NaIrIn3 in Cmmm was studied in r2SCAN, where its formation energy equals -0.25 eV/atom. Ti5Ir4In in P4/mmm, tetragonal was studied in r2SCAN, where its magnetisation equals 0.012 T and its spin polarisation at Fermi level equals 6 %. Ca2Rh3Ge in R-3m, rhombohedral was studied in r2SCAN, where its interband ε2 (3 eV) equals 8.1 and its interband ε2 (5 eV) equals 8.4. Within r2SCAN, CsAcTa2O7 in P4/mmm, tetragonal is found to have a field gradient Vzz (Ta) of -7.18 ×10²¹ V/m², a field gradient's asymmetry (Ta) of 0.00, a quadrupole coupling size (Ta) of 550 MHz and a highest NQR line (Ta) of 118 MHz. Within r2SCAN, Zr6SbN in R-3, rhombohedral is found to have a unscreened plasma energy of free electrons of 2.07 eV, a least unscreened plasma energy over polarisations of 1.88 eV, a lowest plasmon of 15.75 eV, a sunlight absorbed by an opaque piece of 44 %, a daylight through a 10 nm film of 21 % and a width of hyperbolic range of 0.00 eV. Within r2SCAN, Remeika phase Pr3Co4Sn13 is found to have a states at Fermi level with spin-orbit coupling of 0.36 per eV per atom. Ca4Sn5Ge2 in P2/m, monoclinic was studied in r2SCAN, where its permittivity at 633 nm (ε1) equals -7.6 and its permittivity at 633 nm (ε2) equals 16. Within r2SCAN, AuGaGe in P63mc, hexagonal is found to have a permittivity at 633 nm (ε1) of 9.1 and a permittivity at 633 nm (ε2) of 16.